Formula, System, Method, Remark, IIR per cell (E ⊥ surface) [km/mol]
amorphous SiO2 with 4.1 OH per nm², "band of the bend of OH bonded to Si (mixed with the Si-O stretch of OH bonded to Si; motion of the slab's own bonds; the lower in wavenumber of 2 such; one mode per cell) at the reacting site before the step O-H* + Si2Cl6 → O-Si(SiCl3)Cl2* + HCl (SiCl3 = trichlorosilyl), 1.5 nm² cell", rev-vdW-DF2, "not checked against measurements; one small patch, and a learned potential made the glass; less sure, as it couples to atoms that were held", 20